Calculated properties

## sillenite-type Bi12GeO20(100)/β-TeO3(01-12) heterostructure
r²SCAN+rVV10 with HSE06 band edges results
valence band lineup (Bi12GeO20 measured from TeO3): 2.51 eV

## tetragonal Ga2AsP(100) [zincblende (110)] on orthorhombic MoO3(100)
r²SCAN+rVV10 results
work of interfacial separation: 0.48 J m⁻²
d_min (film–substrate): 1.97 Å
interface dipole barrier: -1.20 eV

## AgMg(110)–baddeleyite-structured ZrO2(−111) interface
r²SCAN+rVV10 results
remark: this method failed a lab check: a work of adhesion's change between two substrates
work of separation (WoS): 0.90 J m⁻²
work of adhesion Wad (at most 2γ_metal): 0.90 J m⁻²
contact angle (CA): 100 °

## P63/mmc MoS2(0001) on Pa-3 SrN2O6(111)
r²SCAN+rVV10 results
work of interfacial separation: 0.20 J m⁻²
d_min (film–substrate): 3.08 Å
interface dipole barrier: 0.01 eV

## tetragonal InGaSb2(100) [zincblende (110)]/wurtz-stannite AgCd2GaS4(100) heterostructure
r²SCAN+rVV10 with HSE06 band edges results
valence band lineup (InGaSb2 measured from AgCd2GaS4): 1.46 eV
conduction band lineup (InGaSb2 measured from AgCd2GaS4): -0.66 eV

## phosphorene/HfS3 heterobilayer
r²SCAN+rVV10 with HSE06 band edges results
conduction band lineup (phosphorene measured from HfS3): 0.813 eV

## tetragonal Mn2Au(001)/pyroxene-type BiGaO3(001)
r²SCAN+rVV10 with HSE06 band edges results
remark: this method failed a lab check: a barrier's change between two metals on one substrate
n-type Schottky barrier height: 0.44 eV
p-type Schottky barrier height: 2.50 eV

## Bi0.5Y0.5ScO3/Na0.5K0.5NbO3 on a (001) Na0.5K0.5NbO3 substrate
a dielectric-dependent hybrid with spin–orbit coupling results
valence band lineup (Bi0.5Y0.5ScO3 measured from Na0.5K0.5NbO3): 1.015 eV
theoretical band gap Eg of Bi0.5Y0.5ScO3: 4.192 eV
theoretical band gap Eg of Na0.5K0.5NbO3: 3.067 eV

## Ru(0001)–NbO(110) interface
r²SCAN+rVV10 results
work of separation (WoS): 3.63 J m⁻²
work of adhesion Wad (at most 2γ_metal): 3.63 J m⁻²
contact angle (CA): 83 °
interface spacing: 1.93 Å

## N replacing Ge or Si at the interface of SiO2 grown on Si0.75Ge0.25(001), incorporated dose: 1.66x10^14 at/cm2
r2SCAN results
remark: another sort of site lies lower; energies inside the oxide are probably several eV too high; a lone dopant may differ; an idealized interface; this method failed its lab check
E(Ge site, bulk Si0.75Ge0.25) − E(main interface site): 1.34 eV
E_rel of an interstitial in the Si0.75Ge0.25 interior vs. the main interface site: 1.00 eV
E(Si site, bulk Si0.75Ge0.25) − E(main interface site): 1.39 eV
energy change on moving the dopant from the main interface site to the Ge site in the sixth atomic layer on the Si0.75Ge0.25 side: 1.36 eV
energy relative to the main interface site (Ge site, third atomic layer of Si0.75Ge0.25): 1.41 eV
energy at the Ge site in the second atomic layer of Si0.75Ge0.25 relative to the main interface site: 0.38 eV

## Pt(111)–Ca-terminated CaZrO3(010) interface
r²SCAN+rVV10 with HSE06 band edges results
n-type Schottky barrier height: 2.61 eV

## orthorhombic Si2N2O(110) on fcc Cu(100)
r²SCAN+rVV10 results
remark: this method missed its lab check
film's through-thickness static dielectric constant κ: 5.93